DFT results

Within DFT (r2SCAN), Co1 Zn4 Zr1 in Pmma is found to have an elastic stiffness constant C44 of 43.5 GPa, an elastic stiffness constant C55 of 59.8 GPa and an elastic stiffness constant C66 of 94.7 GPa.
Within r2SCAN+U, Hf1 Mn2 O9 Sr3 in P-3m1 is found to have an energy above the ground-state hull of 15 meV per atom, a theoretical density of 6.50 g/cm^3 and a formation energy with SOC of -2.934 eV/atom.
Within DFT (r2SCAN), Ga4 Ir1 La2 Rh3 in P-4m2 is found to have a nearest-neighbour Rh–Ga distance of 2.46 Å, a nearest-neighbour Ir–Ga distance of 2.47 Å and a nearest-neighbour La–Rh distance of 3.31 Å.
Within hybrid DFT (HSE06), Cl18 Nb6 Sc1 in R-3 is found to have a theoretical direct gap E_g^dir of 1.38 eV.
Li2 Na2 Pa1 S4 in C2/m was studied in DFT (r2SCAN), where its energy above the ground-state hull equals 69 meV per atom, its E_coh equals 4.22 eV/atom, its theoretical density equals 3.55 g/cm^3 and its formation energy with SOC equals -1.606 eV/atom.
Within DFT (r2SCAN), Ir2 Sb2 Sr1 in P21/m is found to have a spectral width of the hyperbolic regime of 0.00 eV and a mean imaginary part of the interband dielectric function from 800 to 2500 nm of 33.
Al2 Ba1 Zn6 in P4/mmm was studied in DFT (r2SCAN), where its ε_1 at 633 nm equals -10 and its imaginary part of the dielectric function at 633 nm equals 25.
Ag6 Mg1 Pd2 in C2/m was studied in DFT (r2SCAN), where its magnitude of C_Q(Pd) equals 45.0 MHz and its highest nuclear quadrupole resonance frequency of palladium equals 13.5 MHz.
cubic KMnCl3 was studied in r2SCAN+U, where its energy above the ground-state hull equals 22 meV per atom and its theoretical density equals 2.62 g/cm^3. As measured, KMnCl3 (tetragonal perovskite) has a density of 2.67 g/cm³ (flotation in toluene).
Within DFT (r2SCAN), La2CuAl3 in Fmmm is found to have a plasma frequency of 2.83 eV, an rms electron group velocity at E_F of 2.98 ×10⁵ m/s, a product of resistivity and mean free path of 20.2 ×10⁻¹⁶ Ω m², a plasma frequency along the direction where it is lowest of 2.69 eV, a maximum plasma frequency of 2.91 eV and a ρλ along the most favorable axis of 16.9 ×10⁻¹⁶ Ω m².
CoTi2Te4 in C2/m was studied in DFT (r2SCAN), where its plasma frequency equals 1.55 eV, its rms electron group velocity at E_F equals 1.97 ×10⁵ m/s, its product of resistivity and mean free path equals 45.7 ×10⁻¹⁶ Ω m², its plasma frequency along the direction where it is lowest equals 1.22 eV, its maximum plasma frequency equals 1.70 eV and its ρλ along the most favorable axis equals 37.6 ×10⁻¹⁶ Ω m².
Ra2ScWO6 in R-3m was studied in r2SCAN+U, where its ⟨V_Bader⟩(Ra) equals 23.7 Å³, its ⟨V_Bader⟩(Sc) equals 8.6 Å³, its ⟨V_Bader⟩(W) equals 9.6 Å³ and its ⟨V_Bader⟩(O) equals 12.9 Å³.